Calculated properties

Task: estimate the binary-encounter-Bethe (BEB) theory on Hartree-Fock orbitals with an ωB97M-V threshold result for gaseous P(O)H (name: hydridooxophosphorus) (remark: not checked against measurements).
Answer: maximum total electron-impact ionization cross section 4.83 Å² and electron energy at the ionization cross section maximum 78 eV

Task: estimate the binary-encounter-Bethe (BEB) theory on Hartree-Fock orbitals with an ωB97M-V threshold result for gaseous InMe3(thf) (name: trimethyl(tetrahydrofuran)indium) (remark: not checked against measurements).
Answer: maximum total electron-impact ionization cross section 24.6 Å² and electron energy at the ionization cross section maximum 76 eV

Task: estimate the binary-encounter-Bethe (BEB) theory on Hartree-Fock orbitals with an ωB97M-V threshold result for gaseous GaHCl2 (name: dichlorohydridogallium) (remark: not checked against measurements).
Answer: maximum total electron-impact ionization cross section 9.35 Å² and electron energy at the ionization cross section maximum 72 eV

Q: What does binary-encounter-Bethe (BEB) theory on Hartree-Fock orbitals with an ωB97M-V threshold give for gaseous IrOF4 (name: tetrafluorooxoiridium) (remark: not checked against measurements; its ionization threshold is unsure; Hartree-Fock's electronic state may differ from DFT's)?
A: The maximum total electron-impact ionization cross section is 8.57 Å² and the electron energy at the ionization cross section maximum is 122 eV.

Task: estimate the binary-encounter-Bethe (BEB) theory on Hartree-Fock orbitals with an ωB97M-V threshold result for gaseous Ag(O2CH) (name: (formato)silver) (remark: not checked against measurements; Hartree-Fock's electronic state may differ from DFT's).
Answer: maximum total electron-impact ionization cross section 10.0 Å² and electron energy at the ionization cross section maximum 93 eV

Task: estimate the binary-encounter-Bethe (BEB) theory on Hartree-Fock orbitals with an ωB97M-V threshold result for gaseous TaCl3(OtBu) (name: (tert-butoxo)trichlorotantalum) (remark: not checked against measurements; Hartree-Fock's electronic state may differ from DFT's).
Answer: maximum total electron-impact ionization cross section 24.1 Å² and electron energy at the ionization cross section maximum 76 eV

Q: What does binary-encounter-Bethe (BEB) theory on Hartree-Fock orbitals with an ωB97M-V threshold give for gaseous ZrH3(SH) (name: trihydrido(sulfanyl)zirconium) (remark: not checked against measurements; Hartree-Fock's electronic state may differ from DFT's)?
A: The maximum total electron-impact ionization cross section is 9.73 Å² and the electron energy at the ionization cross section maximum is 62 eV.

Task: estimate the binary-encounter-Bethe (BEB) theory on Hartree-Fock orbitals with an ωB97M-V threshold result for gaseous WHCl (name: chlorohydridotungsten) (remark: not checked against measurements; Hartree-Fock's electronic state may differ from DFT's).
Answer: maximum total electron-impact ionization cross section 9.47 Å² and electron energy at the ionization cross section maximum 64 eV

Q: What does binary-encounter-Bethe (BEB) theory on Hartree-Fock orbitals with an ωB97M-V threshold give for gaseous Zr(iPr)(OMe)3 (name: isopropyltrimethoxozirconium) (remark: not checked against measurements; Hartree-Fock's electronic state may differ from DFT's)?
A: The maximum total electron-impact ionization cross section is 25.3 Å² and the electron energy at the ionization cross section maximum is 80 eV.

Q: What does binary-encounter-Bethe (BEB) theory on Hartree-Fock orbitals with an ωB97M-V threshold give for gaseous Ir(hfac)(C2H4) (name: (ethylene)(hexafluoroacetylacetonato)iridium) (remark: not checked against measurements; Hartree-Fock's electronic state may differ from DFT's)?
A: The maximum total electron-impact ionization cross section is 26.0 Å² and the electron energy at the ionization cross section maximum is 96 eV.

Q: What does binary-encounter-Bethe (BEB) theory on Hartree-Fock orbitals with an ωB97M-V threshold give for gaseous Rh(acac)(C2H4)2 (name: (acetylacetonato)bis(ethylene)rhodium) (remark: not checked against measurements; Hartree-Fock's electronic state may differ from DFT's)?
A: The maximum total electron-impact ionization cross section is 30.2 Å² and the electron energy at the ionization cross section maximum is 80 eV.

Q: What does binary-encounter-Bethe (BEB) theory on Hartree-Fock orbitals with an ωB97M-V threshold give for gaseous SnH3Cl (name: chlorotrihydridotin)?
A: The maximum total electron-impact ionization cross section is 8.46 Å².

Task: estimate the binary-encounter-Bethe (BEB) theory on Hartree-Fock orbitals with an ωB97M-V threshold result for gaseous Si(CH2SiMe3)F3 (name: trifluoro(trimethylsilylmethyl)silane) (remark: not checked against measurements).
Answer: maximum total electron-impact ionization cross section 18.5 Å² and electron energy at the ionization cross section maximum 83 eV

Q: What does binary-encounter-Bethe (BEB) theory on Hartree-Fock orbitals with an ωB97M-V threshold give for gaseous BMeI (name: iodo(methyl)boron) (remark: not checked against measurements)?
A: The maximum total electron-impact ionization cross section is 10.3 Å² and the electron energy at the ionization cross section maximum is 60 eV.

Task: estimate the binary-encounter-Bethe (BEB) theory on Hartree-Fock orbitals with an ωB97M-V threshold result for gaseous Ru(MeCp)(NH2) (name: amido(methylcyclopentadienyl)ruthenium) (remark: not checked against measurements; Hartree-Fock's electronic state may differ from DFT's).
Answer: maximum total electron-impact ionization cross section 22.1 Å² and electron energy at the ionization cross section maximum 75 eV

Q: What does binary-encounter-Bethe (BEB) theory on Hartree-Fock orbitals with an ωB97M-V threshold give for gaseous Mo(NtBu)2(NH2) (name: amidobis(tert-butylimido)molybdenum) (remark: not checked against measurements; Hartree-Fock's electronic state may differ from DFT's)?
A: The maximum total electron-impact ionization cross section is 31.6 Å² and the electron energy at the ionization cross section maximum is 77 eV.

Q: What does binary-encounter-Bethe (BEB) theory on Hartree-Fock orbitals with an ωB97M-V threshold give for gaseous ZrI3 (name: zirconium triiodide) (remark: not checked against measurements; Hartree-Fock's electronic state may differ from DFT's)?
A: The maximum total electron-impact ionization cross section is 19.6 Å² and the electron energy at the ionization cross section maximum is 55 eV.

Q: What does binary-encounter-Bethe (BEB) theory on Hartree-Fock orbitals with an ωB97M-V threshold give for gaseous V(OiPr) (name: isopropoxovanadium) (remark: not checked against measurements; Hartree-Fock's electronic state may differ from DFT's)?
A: The maximum total electron-impact ionization cross section is 13.4 Å² and the electron energy at the ionization cross section maximum is 76 eV.

Task: estimate the binary-encounter-Bethe (BEB) theory on Hartree-Fock orbitals with an ωB97M-V threshold result for gaseous SiMe(OH)2 (name: dihydroxo(methyl)silicon) (remark: not checked against measurements).
Answer: maximum total electron-impact ionization cross section 9.23 Å² and electron energy at the ionization cross section maximum 80 eV

Q: What does binary-encounter-Bethe (BEB) theory on Hartree-Fock orbitals with an ωB97M-V threshold give for gaseous Ru(dmpd) (name: (2,4-dimethylpentadienyl)ruthenium) (remark: not checked against measurements; Hartree-Fock's electronic state may differ from DFT's)?
A: The maximum total electron-impact ionization cross section is 23.7 Å² and the electron energy at the ionization cross section maximum is 72 eV.

Q: What does binary-encounter-Bethe (BEB) theory on Hartree-Fock orbitals with an ωB97M-V threshold give for gaseous GaMeF (name: fluoro(methyl)gallium) (remark: not checked against measurements)?
A: The maximum total electron-impact ionization cross section is 6.68 Å² and the electron energy at the ionization cross section maximum is 88 eV.

Task: estimate the binary-encounter-Bethe (BEB) theory on Hartree-Fock orbitals with an ωB97M-V threshold result for gaseous Se(CF3)Cl (name: chloro(trifluoromethyl)selenium) (remark: not checked against measurements).
Answer: maximum total electron-impact ionization cross section 10.3 Å² and electron energy at the ionization cross section maximum 88 eV

Task: estimate the binary-encounter-Bethe (BEB) theory on Hartree-Fock orbitals with an ωB97M-V threshold result for gaseous IrF (name: iridium monofluoride) (remark: not checked against measurements; its ionization threshold is unsure; Hartree-Fock's electronic state may differ from DFT's).
Answer: maximum total electron-impact ionization cross section 6.44 Å² and electron energy at the ionization cross section maximum 86 eV

Task: estimate the binary-encounter-Bethe (BEB) theory on Hartree-Fock orbitals with an ωB97M-V threshold result for gaseous NiOCl (name: chlorooxonickel) (remark: not checked against measurements; its ionization threshold is unsure; Hartree-Fock's electronic state may differ from DFT's).
Answer: maximum total electron-impact ionization cross section 7.11 Å² and electron energy at the ionization cross section maximum 84 eV